First-principles data

r2SCAN meta-GGA gives the neutral N(i) defect in Th3N4 (R-3m) (in the nitrogen-rich limit, using a cell of 28 atoms) a formation enthalpy of 2.15 eV.

MACE-MPA-0 (machine-learned potential) gives the neutral V(Al) defect (site 1 of 3) in In2GaAl3P6 (Pm) (24-atom host supercell, chemical potentials taken from the elemental phases) a formation enthalpy of 3.64 eV.

DFT-LDA gives the neutral V(As) defect (site 2 of 2) in GaAl4P2As3 (I-4m2) (50-atom host supercell, chemical potentials taken from the elemental phases) (remark: doubtful: it includes the strain energy of another functional's geometry) a formation enthalpy of 4.05 eV.

HSE06 hybrid DFT predicts that the neutral V(Pt) defect (4-fold site) in Y2Pt3CuGe4 (P-4m2) (30-atom host supercell, chemical potentials taken from the elemental phases) (remark: doubtful: it includes the strain energy of another functional's geometry) has a formation enthalpy of 2.43 eV.

DFT (PBEsol) gives a neutral In-on-Ni antisite (next to 2 Au, 3 In and 3 Sn) in InAuNiSn (P3m1) (36-atom cell, from the pure elements) a formation enthalpy of 1.31 eV.

DFT (PBEsol) gives the neutral Hf(Ga) defect in Hf3GaC (Cmcm) (30-atom host supercell, chemical potentials taken from the elemental phases) a formation enthalpy of 2.55 eV.

HSE06+D3(BJ) predicts that the neutral V(Te) defect (site 1 of 4) in TiPt3Te8 (P-3m1) (36-atom host supercell, chemical potentials taken from the elemental phases) (remark: doubtful: it includes the strain energy of another functional's geometry) has a formation enthalpy of 2.26 eV.

r2SCAN+SOC gives the neutral H(i) defect in Ag2SnGeTe4 (Fmm2) (32-atom host supercell, chemical potentials taken from the elemental phases) (remark: doubtful: it includes the strain energy of another functional's geometry) a formation enthalpy of 0.81 eV.

DFT (PBEsol) gives the neutral Vac(Sb) defect in Ti6VSb2 (P-62m) (27-atom host supercell, chemical potentials taken from the elemental phases) a formation enthalpy of 3.58 eV.

SCAN+rVV10 gives the neutral As(P) defect (site 3 of 5) in In6P5As (Pm) (24-atom host supercell, chemical potentials taken from the elemental phases) (remark: doubtful: it includes the strain energy of another functional's geometry) a formation enthalpy of 0.03 eV.

DFT (PBEsol) predicts that the neutral V(N) defect in Zr2N2Te (P-3m1) (30-atom host supercell, chemical potentials taken from the elemental phases) has a formation enthalpy of 2.97 eV.

r2SCAN meta-GGA predicts that the neutral V(Al) defect (site 2 of 5) in WMoAl10 (P312) (36-atom host supercell, chemical potentials taken from the elemental phases) has a formation enthalpy of 2.10 eV.

r2SCAN meta-GGA predicts that the neutral V(Co) defect (site 1 of 4) in TiTaIr2Co4 (Pmm2) (32-atom host supercell, chemical potentials taken from the elemental phases) has a formation enthalpy of 2.28 eV.

optPBE-vdW gives the neutral Si(C) defect (site 4 of 6) in Ge5Si3C6 (P1) (28-atom host supercell, chemical potentials taken from the elemental phases) (remark: doubtful: it includes the strain energy of another functional's geometry) a formation enthalpy of 1.88 eV.

PET-MAD-S 1.6 (machine-learned potential) gives a neutral Li interstitial in Al6N2P3As (Cm) (36-atom cell, from the pure elements) a formation enthalpy of -0.40 eV.

r2SCAN meta-GGA predicts that the neutral Li(i) defect in LuAlO3 (Imma) (40-atom host supercell, chemical potentials taken from the elemental phases) has a formation enthalpy of 4.39 eV.

r2SCAN meta-GGA predicts that the neutral V(O) defect (next to 2 Ru) in Sr3TiRuO7 (I4mm) (48-atom host supercell, chemical potentials taken from the elemental phases) (remark: doubtful: the cells may differ in a second way, such as a distortion that only some of them made, so their differences needn't come from the stated change) has a formation enthalpy of 3.81 eV.

HSE06 hybrid DFT predicts that the neutral V(Te) defect (site 1 of 6) in Hg7SeTe6 (Cm) (42-atom host supercell, chemical potentials taken from the elemental phases) (remark: doubtful: it includes the strain energy of another functional's geometry) has a formation enthalpy of 1.80 eV.

DFT (PBEsol) gives a neutral Te interstitial in Sn2Ge3Te5 (Cm) (40-atom cell, from the pure elements) a formation enthalpy of 2.50 eV.

mBEEF predicts that the neutral Sn(i) defect in ZnIn2SnO6 (R3) (40-atom host supercell, chemical potentials taken from the elemental phases) (remark: doubtful: it includes the strain energy of another functional's geometry) has a formation enthalpy of 6.69 eV.

r2SCAN meta-GGA predicts that the neutral N(C) defect in Ta3Nb2CN4 (P3m1) (40-atom host supercell, chemical potentials taken from the elemental phases) has a formation enthalpy of -2.12 eV.

PET-OMat-S (machine-learned potential) gives the neutral Pt(Cu) defect (site 1 of 3) in Pt3Cu5 (R-3m) (in the copper-rich limit, using a cell of 32 atoms) a formation enthalpy of 0.35 eV.

DFT-LDA predicts that the neutral V(Mo) defect (next to 5 Al and 9 Mo) in Mo4Al3 (I4/mmm) (in the aluminum-rich limit, using a cell of 35 atoms) (remark: doubtful: it includes the strain energy of another functional's geometry) has a formation enthalpy of 2.10 eV.

DFT-LDA gives the neutral V(C) defect in Si11C (P-4m2) (in the silicon-rich limit, using a cell of 48 atoms) (remark: doubtful: it includes the strain energy of another functional's geometry) a formation enthalpy of 2.06 eV.